formula	space group	method	volume [Å³ per atom]
BaCuGa$_{6}$	No. 123	DFT (r2SCAN)	19.7